r2SCAN with a full core hole predicts that an O atom (neighbours Ga at 1.82 Å (which has 4 O), Zn at 1.93 Å (4 O), Zn at 1.94 Å (4 O)) in non-crystalline Ga-Zn oxide of metal composition Ga:Zn = 2:1 (quenched, defect-free, sample ID 2, 1 eV broadening applied, energy calibrant: measured ZnO peak) (remark: such values missed their lab check; a learned potential made the glass) has an oxygen K-edge photoabsorption onset (defined by σ reaching 0.25 Mb) of 532.41 eV, a centre of gravity of the oxygen K-edge X-ray absorption spectrum over 528–548 eV of 538.38 eV, an O K-edge NEXAFS peak position (1st of 2) of 535.5 eV and an O K-edge photoabsorption peak location (no. 2 of 2) of 542.5 eV.
LAK with a full core hole on r2SCAN geometries predicts that an O atom (neighbours Ga at 1.86 Å (which has 4 O), Ga at 1.86 Å (4 O), Ga at 1.90 Å (4 O)) in amorphous Ga-Zn oxide (Ga:Zn = 5:1) (defect-free, quenched sample 7, 1 eV broadening, energy scale calibrated to ZnO's measured peak) (remark: such values missed their lab check; a learned potential made the glass) has an oxygen K-edge photoabsorption onset (defined by σ reaching 0.25 Mb) of 533.19 eV, a centre of gravity of the oxygen K-edge X-ray absorption spectrum over 528–548 eV of 538.75 eV and a X-ray energy at which the O K-edge absorption has its only peak of 537.4 eV.
LAK with a full core hole on r2SCAN geometries gives an O atom (neighbours Ga at 1.79 Å (which has 4 O), Ga at 1.84 Å (4 O), In at 2.23 Å (6 O)) in InGaZnO4 quenched into the amorphous state at 3 K ps⁻¹ (quenched, defect-free, sample ID 5, 1 eV broadening applied, energy calibrant: measured ZnO peak) (remark: such values missed their lab check; a learned potential made the glass) an oxygen K-edge photoabsorption onset (defined by σ reaching 0.25 Mb) of 531.84 eV, a centre of gravity of the oxygen K-edge X-ray absorption spectrum over 528–548 eV of 538.78 eV, an O K-edge NEXAFS peak position (1st of 3) of 535.2 eV, an O K-edge photoabsorption peak location (no. 2 of 3) of 538.4 eV and a photon energy at the 3rd of 3 O K-edge absorption maxima of 546.0 eV.
r2SCAN with a full core hole gives an O atom (neighbours Ga at 1.83 Å (which has 4 O), Ga at 1.86 Å (3 O), In at 2.21 Å (6 O); 2.3 Å from the defect) at an O vacancy (charge 0; the missing O was bonded to 3 Ga; nearest metals Ga at 1.6 Å, Ga at 1.7 Å, Ga at 2.4 Å, Ga at 2.8 Å and Ga at 3.2 Å) in amorphous In-Ga-Zn oxide (In:Ga:Zn = 1:4:1) (1 eV broadening, energy scale calibrated to ZnO's measured peak) (remark: such values missed their lab check; a learned potential made the glass) an oxygen K-edge photoabsorption onset (defined by σ reaching 0.25 Mb) of 532.06 eV, a centre of gravity of the oxygen K-edge X-ray absorption spectrum over 528–548 eV of 538.53 eV, an O K-edge NEXAFS peak position (1st of 4) of 533.7 eV, an O K-edge photoabsorption peak location (no. 2 of 4) of 535.0 eV, a photon energy at the 3rd of 4 O K-edge absorption maxima of 539.3 eV and an O K-edge XANES peak energy (peak 4 of 4) of 543.2 eV.
LAK with a full core hole on r2SCAN geometries predicts that an O atom (neighbours In at 2.05 Å (which has 6 O), In at 2.13 Å (6 O), In at 2.14 Å (6 O)) in amorphous form of In2O3 (quenched, defect-free, sample ID 6, 1 eV broadening applied, energy calibrant: measured ZnO peak) (remark: such values missed their lab check; a learned potential made the glass) has an oxygen K-edge photoabsorption onset (defined by σ reaching 0.25 Mb) of 531.38 eV, a centre of gravity of the oxygen K-edge X-ray absorption spectrum over 528–548 eV of 538.15 eV, an O K-edge NEXAFS peak position (1st of 3) of 532.8 eV, an O K-edge photoabsorption peak location (no. 2 of 3) of 537.0 eV and a photon energy at the 3rd of 3 O K-edge absorption maxima of 539.1 eV.
r2SCAN with a full core hole gives an O atom (neighbours Ga at 1.80 Å (which has 4 O), Zn at 1.91 Å (4 O), Zn at 1.91 Å (4 O); 3.32 Å from the defect) at an O vacancy (charge +2; the missing O was bonded to 1 Ga and 2 Zn; nearest metals Zn at 2.5 Å, Zn at 2.5 Å, Ga at 2.8 Å, Ga at 3.1 Å and Ga at 3.4 Å) in non-crystalline Ga-Zn oxide of metal composition Ga:Zn = 1:1 (1 eV broadening, energies calibrated against the measured ZnO peak) (remark: such values missed their lab check; a learned potential made the glass; includes a lasting rearrangement of the glass) an oxygen K-edge photoabsorption onset (defined by σ reaching 0.25 Mb) of 532.14 eV, a centre of gravity of the oxygen K-edge X-ray absorption spectrum over 528–548 eV of 538.60 eV, an O K-edge NEXAFS peak position (1st of 3) of 535.0 eV, an O K-edge photoabsorption peak location (no. 2 of 3) of 537.8 eV and a photon energy at the 3rd of 3 O K-edge absorption maxima of 543.0 eV.
r2SCAN with a full core hole predicts that an O atom (of a hydroxyl; neighbours In at 2.18 Å (which has 6 O), In at 2.20 Å (5 O), In at 2.33 Å (6 O); H at 0.971 Å; 0.97 Å from the defect) at interstitial H (charge +1; as a hydroxyl; nearest metals In at 2.7 Å, In at 2.7 Å, In at 2.8 Å, Ga at 3.1 Å and In at 3.5 Å) in non-crystalline In-Ga oxide of metal composition In:Ga = 3:1 (1 eV broadening, energies calibrated against the measured ZnO peak) (remark: such values missed their lab check; a learned potential made the glass) has an oxygen K-edge photoabsorption onset (defined by σ reaching 0.25 Mb) of 533.62 eV, a centre of gravity of the oxygen K-edge X-ray absorption spectrum over 528–548 eV of 539.30 eV, an O K-edge NEXAFS peak position (1st of 2) of 535.8 eV and an O K-edge photoabsorption peak location (no. 2 of 2) of 539.0 eV.
r2SCAN with a full core hole predicts that an O atom (of a hydroxyl; neighbours Zn at 2.04 Å (which has 4 O), In at 2.17 Å (6 O), In at 2.24 Å (5 O); H at 0.979 Å; 0.98 Å from the defect) at interstitial H (charge +1; as a hydroxyl; nearest metals Zn at 2.5 Å, In at 2.5 Å, In at 2.7 Å, In at 2.7 Å and In at 2.8 Å) in amorphous In-Zn oxide (In:Zn = 1:2) (1 eV broadening, energy scale calibrated to ZnO's measured peak) (remark: such values missed their lab check; a learned potential made the glass) has an oxygen K-edge photoabsorption onset (defined by σ reaching 0.25 Mb) of 533.84 eV, a centre of gravity of the oxygen K-edge X-ray absorption spectrum over 528–548 eV of 539.52 eV, an O K-edge NEXAFS peak position (1st of 2) of 536.2 eV and an O K-edge photoabsorption peak location (no. 2 of 2) of 538.7 eV.